Calculated properties

| Compound | Space group | Case | Method | Remark | Result |
|---|---|---|---|---|---|
| Ni₂PdPt₂ | No. 12 | - | r²SCAN | - | magnetic polarization J 0.50 T; DOS spin polarization at E_F -67 % |
| K2NiF4-type Ba₂ZrO₄ | - | - | r²SCAN | - | m_e* in the ab plane 0.38 m_e |
| Pd₅AgP | No. 123 | - | r²SCAN | - | average partial charge on palladium by Bader partitioning -0.06 e; average partial charge on silver by Bader partitioning 0.14 e; average partial charge on phosphorus by Bader partitioning 0.14 e |
| Au₅Zn₄Al | No. 123 | - | r²SCAN | - | elastic stiffness C11 143 GPa; elastic stiffness C12 134 GPa; elastic stiffness C13 133 GPa; elastic stiffness C33 148 GPa; elastic stiffness C44 51.4 GPa; elastic stiffness C66 51.2 GPa |
| Sr₆Ge₂NS | No. 14 | - | HSE | - | calculated band gap in one spin channel 1.47 eV |
| Y2Au4ZnSi3 | P-4m2 | - | r²SCAN | - | colour parameter L* 74; redness (a*) -3; b* (CIELAB color) -2; C* value in CIELAB color space 4 |
| Tl2CuNiF6 | P4/mmm | - | r²SCAN+U | - | average Bader volume per Tl atom 23.5 Å³; average Bader volume per Cu atom 9.1 Å³; average Bader volume per Ni atom 8.5 Å³; average Bader volume per F atom 12.2 Å³ |
| KNaWO₂F₄ | No. 129 | - | HSE | - | calculated band gap 4.1 eV |
| C₄H₁₆N₁₀O₆Se | No. 2 | - | r²SCAN+rVV10 | - | minimum hydrogen–oxygen bond distance d_min 0.98 Å; minimum hydrogen–nitrogen bond distance d_min 1.01 Å; minimum carbon–nitrogen bond distance d_min 1.31 Å; minimum oxygen–selenium bond distance d_min 1.64 Å |
| RaCaAs₂ | No. 187 | - | HSE | - | calculated minimum direct energy gap 0.77 eV; calculated energy gap including spin-orbit interaction 0.24 eV; calculated minimum vertical band gap in the presence of SOC 0.70 eV |
| Zr₂RhPd | No. 38 | - | r²SCAN | - | width of the energy range where the principal components of Re ε differ in sign 0.00 eV; average interband dielectric loss factor ε″ over the 800–2500 nm band 36 |
| Ta₅Ru₆Sb | No. 71 | - | r²SCAN | - | Sb 5p orbital occupancy per atom 3.3; Sb 5p-band center vs. E_F (occupied states) -5.25 eV |
| Ti₄MoC₄ | No. 87 | - | r²SCAN | - | colour parameter L* 74; redness (a*) 1; b* (CIELAB color) 1; C* value in CIELAB color space 2 |
| Mo₃AlB₄ | No. 47 | - | r²SCAN | - | enthalpy of formation -0.4 eV atom⁻¹ |
| Na₃ScRh₂O₆ | No. 12 | - | r²SCAN shifted to the HSE06 gap | - | photon energy at which the direct absorption coefficient reaches 1 μm⁻¹ 3.60 eV; calculated absorption onset relative to the band gap 0.10 eV; photon energy at which the direct absorption coefficient reaches 10 μm⁻¹ 4.11 eV; linear absorption coefficient (direct transitions, 589 nm) 0.00 per μm; photovoltaic efficiency limit of a 0.5 μm film from direct optical transitions 0.9 % |
| SrNiRuSi2 | I-4m2 | - | r²SCAN | - | incompressibility 81 GPa |
| Y₅Mn₂C₇ | No. 65 | - | r²SCAN | - | net spin moment 0.0 Bohr magnetons per atom |
| MoRu₆Al₅ | No. 71 | - | r²SCAN | - | ratio of absorption cross-section to particle volume for a small sphere suspended in water at wavelengths of 400 to 700 nm 9.4 μm²/μm³; ratio of absorption cross-section to particle volume for a small sphere suspended in water at wavelengths of 700 to 1350 nm 6.5 μm²/μm³ |
| Nb₈PdGe₂Sb₄ | No. 121 | - | r²SCAN | - | elastic shear modulus 76.5 GPa; Young's modulus E 198 GPa; Poisson's ratio 0.29; density 8.82 g/cm³; bulk modulus B 160 GPa; universal anisotropy index A^U 0.10 |
| Y₂Pt₃AlSi₄ | No. 115 | - | r²SCAN | - | real part of the dielectric function at 633 nm 4.1; imaginary dielectric function ε_2(633 nm) 15 |
| Ba₂PdAl₄Si₃ | No. 115 | - | r²SCAN | - | average interband dielectric loss factor ε″ over the 800–2500 nm band 35 |
| Cs₃MgBr₅ | No. 140 | - | r²SCAN+rVV10 | - | electron effective mass for density of states calculations 0.36 m_e; conduction band effective density of states N_c at 300 K 5.3e+18 cm⁻³; energy of the next conduction band above the lowest one 1.32 eV; hole effective mass m_h* 4.4 m_e; hole DOS mass m_dh 11 m_e; hole effective density of states (Nv) at 300 K 9.4e+20 cm⁻³ |
| CsLiSnCl₄ | No. 11 | tin-119 Mössbauer spectra | r²SCAN+rVV10 | - | Sn isomer shift relative to CaSnO₃ or SnO₂ 3.76 mm/s; tin quadrupole splitting Δ 1.14 mm/s; EFG V_zz (Sn) -13.8 ×10²¹ V/m²; electric field gradient asymmetry η at the tin nucleus 0.02 |
| MgHfN2 | R-3m | - | r²SCAN | - | average partial charge on magnesium by Bader partitioning 1.72 e; average partial charge on hafnium by Bader partitioning 2.37 e; average partial charge on nitrogen by Bader partitioning -2.05 e |
| Ni₃Pt₁₂Al | No. 123 | - | r²SCAN | - | Ni 3d projected DOS at the Fermi level (states/eV per Ni atom) 2.00; Pt 5d projected DOS at the Fermi level (states/eV per Pt atom) 1.02; Al 3p projected DOS at the Fermi level (states/eV per Al atom) 0.14 |
| Mg₃Ru₂ZnSn₃ | No. 189 | - | r²SCAN | - | unscreened free-carrier plasma energy ħω_p 3.70 eV; lowest bare plasma energy over all polarisations 3.33 eV; energy of the lowest plasmon mode 15.82 eV; solar-weighted absorptance of an optically thick sample 48 %; luminous transmittance of a 10 nm thick film 24 %; width of the energy range where the principal components of Re ε differ in sign 0.00 eV |
| CsCeS₂ | No. 166 | - | r²SCAN+rVV10 shifted to the HSE06 gap | - | n_o(589 nm) 2.10; c-axis refractive index at 589 nm 2.01 |
| CeAgF5 | C2/c | - | r²SCAN | - | average Bader volume per Ag atom 20.5 Å³; average Bader volume per Ce atom 16.2 Å³; average Bader volume per F atom 17.5 Å³ |
| TlHoSe₂ | No. 166 | - | r²SCAN+rVV10 shifted to the HSE06 gap | 4f levels left out | calculated absorption onset relative to the band gap 1.16 eV; photon energy at which the direct absorption coefficient reaches 10 μm⁻¹ 3.33 eV; linear absorption coefficient (direct transitions, 589 nm) 0.00 per μm; photovoltaic efficiency limit of a 0.5 μm film from direct optical transitions 4.0 % |
| MnNi4 | Immm | - | r²SCAN | - | electronic density of states at the Fermi level N(E_F) 0.69 per eV per atom |
| CaRhIrGa2 | I-4m2 | - | r²SCAN | - | enthalpy of formation -0.7 eV atom⁻¹ |
| RbAg(HF2)2 | I222 | - | r²SCAN shifted to the HSE06 gap | - | refractive index in the long-wavelength limit 1.46; ε_∞ 2.14; n(589 nm) 1.47; Δn(λ → ∞) 0.024; Δn at 589 nm 0.024; reciprocal dispersive power 77 |